Relaxed structures from a DFT study of interstitial C near the interface of nitrided SiO2 on the polar faces of 4H-SiC

They can include metastable forms and reference structures, such as a clean host or a free molecule. Learned potentials proposed many of the starting structures, and made any amorphous part.

A periodic cell (C167H6N26O124Si244, charge +1, net moment 1 μB), relaxed in HSE06:
567
Lattice="10.6704 11.089 0 -11.524 11.089 0 -0.4669 -0.38 26.8402" pbc="T T T"
C -3.533 11.78 0.567
C 7.562 11.784 0.565
C 3.289 7.288 0.713
C 0.207 7.939 0.698
C 1.604 13.144 0.725
C 2.862 18.375 0.71
C -0.224 19.028 0.695
C -0.969 2.933 0.827
C -4.76 6.513 0.768
C -9.5 13.14 0.752
C -1.397 14.021 0.819
C -5.183 17.608 0.78
C 1.215 5.053 0.891
N -2.723 8.781 0.913
N 8.374 8.782 0.915
N -5.692 9.562 0.895
N 5.406 9.562 0.897
N -0.552 10.965 0.921
N 10.545 10.964 0.925
N -6.518 12.462 0.949
C 0.787 16.143 0.884
N -1.849 5.819 1.032
N -8.648 10.245 0.968
N 2.451 10.245 0.965
N 4.581 12.462 0.95
N -4.429 14.693 0.992
N 6.669 14.693 0.996
N -7.331 15.368 1.002
N 3.768 15.369 0.997
N -2.277 16.909 1.032
Si -6.071 7.849 1.31
Si 5.027 7.854 1.314
Si -1.05 9.282 1.317
Si -3.994 9.998 1.284
Si 7.103 10.003 1.281
Si -1.79 12.216 1.335
Si 9.302 12.217 1.334
Si -1.478 20.371 1.319
Si -3.051 7.071 1.425
Si 1.992 8.547 1.354
Si -6.959 10.753 1.391
Si 4.14 10.755 1.389
Si -9.949 11.404 1.394
Si 1.152 11.408 1.38
Si -4.843 12.988 1.374
Si 6.255 12.988 1.374
Si -7.764 13.673 1.394
Si 3.334 13.674 1.384
Si 0.339 14.416 1.442
Si 2.519 16.601 1.447
Si -3.475 18.163 1.434
Si 1.564 19.633 1.351
Si 0.761 3.328 1.456
Si -2.323 4.132 1.458
Si 2.945 5.513 1.451
Si -0.162 6.245 1.49
Si -2.749 15.222 1.455
Si -5.681 15.863 1.459
Si 5.415 15.863 1.458
Si -0.588 17.334 1.488
C -6.105 7.771 3.218
C 4.992 7.772 3.221
C 1.991 8.495 3.246
C -0.971 9.235 3.226
C -3.969 10.026 3.204
C 7.129 10.027 3.204
C -1.84 12.219 3.232
C 9.256 12.219 3.233
C 1.564 19.582 3.245
C -1.398 20.324 3.228
C 0.745 3.331 3.316
C -2.267 4.085 3.32
C 2.882 5.562 3.314
C -0.121 6.285 3.337
C -3.12 7.054 3.296
C -6.956 10.73 3.271
C 4.141 10.731 3.27
C -9.947 11.463 3.275
C 1.151 11.466 3.266
C -4.813 12.942 3.259
C 6.284 12.942 3.261
C -7.811 13.677 3.281
C 3.286 13.678 3.276
C 0.319 14.419 3.307
C -2.693 15.173 3.317
C -5.668 15.916 3.32
C 5.429 15.915 3.32
C 2.455 16.651 3.311
C -0.547 17.374 3.335
C -3.544 18.144 3.301
Si 0.298 1.601 3.903
Si 2.453 3.828 3.93
Si -0.552 4.559 3.94
Si -3.542 5.327 3.938
Si 4.583 6.062 3.921
Si 1.589 6.786 3.923
Si -1.409 7.536 3.92
Si -4.4 8.295 3.877
Si 6.698 8.297 3.877
Si -7.389 9.002 3.88
Si 3.708 9.005 3.88
Si 0.721 9.737 3.887
Si -2.259 10.483 3.86
Si 8.838 10.483 3.861
Si -5.248 11.226 3.894
Si 5.849 11.227 3.895
Si -8.238 11.955 3.91
Si 2.859 11.957 3.906
Si -0.126 12.691 3.899
Si -3.117 13.439 3.904
Si 7.979 13.439 3.906
Si -6.097 14.176 3.913
Si 4.999 14.176 3.912
Si 2.027 14.916 3.926
Si -0.976 15.647 3.935
Si -3.967 16.416 3.937
Si 4.156 17.15 3.921
Si 1.164 17.873 3.923
Si -1.834 18.625 3.922
Si 0.294 20.823 3.891
C 0.299 1.606 5.79
C 2.447 3.834 5.808
C -0.549 4.568 5.815
C -3.541 5.324 5.815
C 4.58 6.063 5.804
C 1.586 6.791 5.809
C -1.411 7.537 5.803
C -4.404 8.282 5.781
C 6.694 8.283 5.781
C -7.388 9.002 5.784
C 3.709 9.004 5.783
C 0.726 9.736 5.782
C -2.262 10.478 5.763
C 8.836 10.478 5.764
C -5.249 11.225 5.792
C 5.848 11.226 5.792
C -8.234 11.961 5.799
C 2.862 11.962 5.797
C -0.127 12.695 5.787
C -3.112 13.438 5.793
C 7.985 13.439 5.795
C -6.091 14.181 5.798
C 5.005 14.182 5.798
C 2.02 14.923 5.806
C -0.975 15.657 5.811
C -3.967 16.413 5.813
C 4.153 17.152 5.804
C 1.161 17.879 5.809
C -1.836 18.626 5.804
C 0.3 20.823 5.784
Si 0.735 3.334 6.415
Si -2.265 4.083 6.413
Si 2.876 5.563 6.42
Si -0.129 6.304 6.416
Si -3.12 7.049 6.425
Si -6.103 7.783 6.425
Si 4.994 7.785 6.422
Si 2.006 8.514 6.427
Si -0.98 9.257 6.417
Si -3.969 9.997 6.412
Si 7.129 9.999 6.411
Si -6.956 10.727 6.418
Si 4.14 10.729 6.418
Si -9.943 11.457 6.404
Si 1.154 11.458 6.403
Si -1.834 12.197 6.398
Si 9.262 12.197 6.4
Si -4.817 12.947 6.42
Si 6.279 12.948 6.422
Si -7.796 13.688 6.416
Si 3.301 13.689 6.417
Si 0.31 14.423 6.414
Si -2.69 15.172 6.41
Si -5.672 15.912 6.425
Si 5.424 15.912 6.428
Si 2.449 16.651 6.421
Si -0.554 17.392 6.415
Si -3.545 18.139 6.423
Si 1.581 19.6 6.429
Si -1.406 20.346 6.418
C -1.407 1.104 8.277
C 0.736 3.338 8.294
C -2.27 4.09 8.283
C -5.25 4.822 8.315
C 2.878 5.564 8.295
C -0.134 6.311 8.29
C -3.116 7.046 8.316
C -6.105 7.778 8.315
C 4.992 7.78 8.311
C -9.091 8.512 8.326
C 2.005 8.514 8.323
C -0.978 9.262 8.309
C -3.97 9.995 8.305
C 7.127 9.997 8.303
C -6.957 10.727 8.314
C 4.139 10.729 8.312
C -9.939 11.454 8.283
C 1.157 11.455 8.282
C -1.833 12.193 8.275
C -4.817 12.951 8.308
C 6.279 12.953 8.31
C -7.79 13.693 8.292
C 3.307 13.694 8.294
C 0.31 14.427 8.294
C -2.695 15.179 8.28
C -5.675 15.912 8.311
C 2.452 16.652 8.299
C -0.559 17.399 8.29
C -3.542 18.136 8.313
C -1.404 20.351 8.309
Si -1.005 2.839 8.864
Si -3.966 3.594 8.937
Si 1.164 5.098 8.887
Si -1.829 5.806 8.933
Si -4.825 6.547 8.946
Si -2.684 8.773 8.94
Si -5.676 9.495 8.947
Si 5.421 9.499 8.942
Si -11.64 10.985 8.934
Si -0.542 10.985 8.934
Si -3.536 11.718 8.931
Si 7.56 11.72 8.933
Si -6.526 12.455 8.936
Si 4.571 12.457 8.939
Si -9.489 13.168 8.884
Si 1.61 13.168 8.887
Si -1.43 13.927 8.863
Si -4.391 14.683 8.93
Si -7.38 15.418 8.943
Si 0.738 16.187 8.89
Si -2.255 16.895 8.93
Si -5.251 17.639 8.938
Si -3.111 19.864 8.938
Si -7.809 7.28 8.958
Si 3.287 7.282 8.953
Si 0.292 8.024 8.951
Si -8.667 10.236 8.954
Si 2.43 10.237 8.954
Si 3.718 15.417 8.95
Si -0.134 19.112 8.952
C -1.012 2.838 10.712
C 1.165 5.112 10.746
C -9.478 13.158 10.743
C 1.62 13.158 10.746
C -1.437 13.926 10.711
C -3.958 3.601 10.83
C -1.824 5.804 10.834
C -4.822 6.548 10.841
C -2.682 8.782 10.833
C -5.683 9.486 10.848
C 5.415 9.491 10.839
C -11.632 10.995 10.839
C -0.534 10.995 10.839
C -3.533 11.724 10.827
C 7.562 11.727 10.829
C -6.53 12.457 10.83
C 4.566 12.459 10.832
C -4.383 14.689 10.821
C -7.377 15.421 10.848
C 0.74 16.201 10.75
C -2.251 16.893 10.831
C -5.247 17.64 10.83
C -3.109 19.873 10.83
C -7.817 7.273 10.864
C 3.28 7.275 10.857
C 0.279 8.021 10.859
C -8.673 10.231 10.866
C 2.424 10.232 10.864
C 3.721 15.421 10.858
C -0.147 19.109 10.86
Si 0.732 3.338 11.135
Si 0.307 14.426 11.138
Si -1.388 1.148 11.431
Si -2.231 4.067 11.433
Si -3.106 7.05 11.433
Si -3.976 10.002 11.449
Si 7.119 10.005 11.447
Si -1.813 12.236 11.431
Si -4.821 12.964 11.426
Si 6.273 12.966 11.437
Si -7.819 13.693 11.448
Si -2.656 15.156 11.428
Si -3.532 18.142 11.426
Si -5.232 4.825 11.478
Si 2.844 5.546 11.478
Si -0.12 6.28 11.485
Si -6.111 7.754 11.493
Si 4.987 7.761 11.476
Si -9.113 8.497 11.484
Si 1.984 8.5 11.482
Si -0.979 9.284 11.473
Si -6.957 10.729 11.456
Si 4.14 10.731 11.456
Si -9.934 11.487 11.496
Si 1.164 11.487 11.5
Si 3.278 13.693 11.46
Si -5.656 15.917 11.456
Si 2.418 16.633 11.49
Si -0.547 17.369 11.486
Si -1.406 20.373 11.47
C 0.735 3.334 12.859
C 0.308 14.422 12.862
C -1.369 1.177 13.33
C -3.097 7.063 13.298
C -3.985 10.014 13.337
C 7.109 10.017 13.333
C 4.136 10.718 13.346
C -1.796 12.265 13.331
C -4.836 12.978 13.296
C 6.257 12.979 13.306
C -2.619 15.145 13.346
C -3.525 18.155 13.292
C -2.192 4.053 13.351
C -5.19 4.836 13.393
C 2.826 5.51 13.417
C -0.126 6.256 13.439
C -6.129 7.726 13.416
C 4.97 7.737 13.391
C -9.131 8.49 13.37
C 1.966 8.49 13.368
C -0.986 9.318 13.383
C -6.96 10.718 13.351
C -7.835 13.709 13.357
C 3.261 13.707 13.368
C -5.615 15.931 13.365
C 2.396 16.596 13.429
C -0.557 17.346 13.442
C -1.414 20.407 13.38
C -9.932 11.513 13.488
C 1.164 11.511 13.488
Si 0.358 1.846 13.882
Si -2.69 2.362 13.919
Si 2.211 3.744 13.869
Si -0.373 4.388 13.886
Si -3.43 5.335 13.918
Si -7.415 8.986 13.925
Si 3.682 8.991 13.918
Si -2.293 10.561 13.94
Si 8.801 10.561 13.936
Si -5.265 11.255 13.926
Si 5.827 11.257 13.938
Si -0.067 12.935 13.886
Si -3.113 13.454 13.912
Si -6.097 14.228 13.944
Si 1.784 14.829 13.879
Si -0.799 15.475 13.888
Si -3.858 16.427 13.903
Si -1.849 18.678 13.95
Si 4.558 5.985 14.002
Si -1.419 7.587 13.951
Si -4.397 8.267 13.965
Si 6.699 8.273 13.955
Si -8.19 11.987 13.989
Si 2.907 11.984 13.999
Si 4.995 14.221 13.986
Si -6.545 5.964 14.055
Si 1.568 6.74 14.077
Si -10.383 9.75 14.057
Si 0.716 9.75 14.063
Si 1.138 17.827 14.08
C 0.737 3.306 15.17
C 0.305 14.394 15.175
H -4.38 8.267 15.445
H 6.703 8.263 15.435
O -3.128 5.456 15.53
O 3.487 8.946 15.542
O -7.62 8.954 15.549
O -3.579 16.544 15.523
O -2.707 2.193 15.558
O 4.593 5.738 15.65
O 8.549 10.742 15.572
O -2.547 10.751 15.579
O -7.876 12.092 15.622
O 3.213 12.063 15.623
O -3.135 13.294 15.555
N -1.586 7.78 15.665
N -5.216 11.515 15.678
N 5.872 11.507 15.681
N -6.127 14.218 15.714
N 4.947 14.197 15.749
O 4.123 16.766 15.696
N -2.029 18.873 15.667
N 0.733 9.435 15.811
N 0.299 20.528 15.804
N 1.64 6.805 15.86
N 1.198 17.899 15.864
Si 7.493 11.848 16.18
Si -3.594 11.861 16.181
Si -6.443 12.582 16.235
H 0.716 3.283 16.258
Si -8.978 8.454 16.277
Si 2.131 8.451 16.279
Si 4.628 12.56 16.285
H 0.289 14.365 16.263
Si -2.094 6.319 16.421
Si -2.543 17.41 16.414
Si -6.514 15.623 16.643
O -0.72 5.449 16.691
Si -0.619 8.78 16.693
Si 4.59 15.586 16.731
O -1.171 16.544 16.696
Si -1.052 19.876 16.687
Si 0.618 6.27 17.172
Si 0.173 17.362 17.173
O -7.751 15.056 17.625
O -4.965 5.179 17.704
O 0.033 7.692 17.721
O -5.478 16.222 17.748
O -3.333 17.823 17.733
O -0.413 18.785 17.719
O -2.848 6.756 17.751
O -8.538 8.487 17.81
O 2.579 8.46 17.81
O -1.335 9.693 17.826
O -3.639 11.991 17.765
O 7.491 11.954 17.76
O 3.508 15.023 17.843
O -1.728 20.814 17.823
O 4.474 12.606 17.902
O -6.639 12.672 17.878
Si -4.2 6.342 18.514
Si -7.642 13.742 18.527
Si -4.665 17.402 18.519
O 1.166 5.666 18.604
O 0.72 16.766 18.605
O 5.955 7.637 18.712
O -5.101 7.683 18.673
O 0.336 0.668 18.837
O -0.128 11.741 18.805
Si 3.578 13.677 18.754
O 2.093 13.085 18.971
O -8.972 13.118 19.118
Si -1.074 10.483 19.204
Si -1.49 21.585 19.212
O -5.056 10.347 19.319
O 6.066 10.308 19.305
Si -3.898 11.484 19.263
Si 7.206 11.467 19.26
Si -8.616 8.864 19.356
Si 2.47 8.867 19.351
O 2.081 10.432 19.409
O -8.962 10.451 19.432
Si -9.789 11.815 19.639
Si 1.298 11.839 19.572
Si -5.541 8.831 19.72
Si 5.541 8.824 19.737
O -2.503 10.902 19.775
O 8.606 10.881 19.777
O -3.647 5.81 19.929
O -4.083 16.824 19.907
Si 0.687 6.384 20.022
O -7.129 8.76 19.96
O 3.952 8.775 19.971
Si 0.255 17.483 20.022
O -0.945 6.199 20.125
O 1.436 7.842 20.082
O -4.152 12.831 20.149
O 6.972 12.802 20.131
O -1.387 17.317 20.121
O 1.008 18.944 20.082
O 4.2 13.872 20.223
C -6.951 14.489 20.28
O -7.087 15.643 20.406
O -0.381 9.817 20.546
O -0.781 20.933 20.559
Si -2.284 5.493 20.742
Si -2.708 16.587 20.735
O -2.17 3.864 20.829
O -2.548 14.953 20.827
O -4.863 8.449 21.125
O 6.211 8.443 21.148
O -10.106 11.966 21.223
O 0.954 11.97 21.164
Si -3.183 2.691 21.324
Si -3.503 13.754 21.331
O 1.207 5.671 21.391
O 0.753 16.776 21.394
Si 4.706 13.694 21.742
Si 0.222 10.663 21.818
Si -10.898 10.676 21.86
O 6.125 14.466 21.887
Si -6.244 13.693 22.038
O -4.843 14.448 22.004
O 7.62 10.398 22.147
O -2.514 6.072 22.224
O -3.495 10.407 22.165
O -6.034 12.124 22.203
O 5.025 12.16 22.174
O -2.987 17.157 22.208
O -2.454 1.821 22.484
Si -4.466 9.169 22.493
Si 6.615 9.196 22.501
O -2.783 12.871 22.465
O -0.581 0.042 22.794
O -9.844 9.909 22.819
O 1.302 9.919 22.768
O -0.979 11.051 22.802
O 3.569 14.201 22.754
O -7.43 14.169 22.95
Si 1.313 5.775 22.996
Si -2.522 11.363 23.017
Si 8.529 11.41 23.004
Si 0.861 16.869 23
O -5.763 9.756 23.259
O 5.344 9.815 23.268
O -3.723 8.123 23.416
O 7.351 8.134 23.423
O 1.893 4.353 23.485
Si -3.348 6.567 23.492
O 2.358 6.906 23.467
O 1.421 15.459 23.513
Si -3.8 17.67 23.487
O 1.896 18.015 23.466
Si -6.224 11.249 23.587
Si 4.87 11.326 23.552
O -4.689 5.688 23.69
O -5.15 16.791 23.691
O -0.066 6.078 23.765
O -0.529 17.184 23.751
O -7.789 11.282 23.863
O 3.311 11.302 23.883
Si 2.763 14.748 24.03
Si 2.04 10.365 24.149
Si 3.184 3.693 24.15
Si -9.063 10.348 24.176
O -2.9 11.075 24.577
O 8.172 11.092 24.565
O -6.515 7.305 24.673
O 4.585 7.35 24.704
Si -5.802 5.855 24.839
O -2.437 6.517 24.803
Si -8.107 7.514 24.803
Si 2.986 7.535 24.809
O -5.369 11.912 24.8
O 5.713 11.957 24.8
O 3.771 15.766 24.777
O -2.888 17.599 24.794
O 4.182 4.733 24.858
Si 5.295 5.906 24.869
O -8.522 9.052 24.941
O 2.54 9.059 24.928
Si -0.956 6.032 25.118
O -9.993 11.234 25.138
O 1.081 11.232 25.106
O 2.212 13.633 25.064
O -8.895 13.652 25.141
Si -1.403 17.124 25.112
O -0.053 2.151 25.241
O -0.48 13.248 25.227
O -2.817 2.351 25.369
O -3.244 13.425 25.355
O -1.111 4.456 25.493
Si -3.902 11.925 25.542
Si 7.174 11.946 25.532
O -1.556 15.547 25.487
Si 1.413 1.648 25.729
Si 1.001 12.743 25.687
Si -1.789 13.989 25.845
Si -1.363 2.901 25.854
O 2.543 6.722 26.146
O -0.291 7.13 26.145
O 2.119 17.8 26.145
O -0.735 18.221 26.14
O -4.993 5.877 26.227
O -5.395 16.997 26.236
H 0.785 4.677 26.642
H 0.361 15.77 26.636
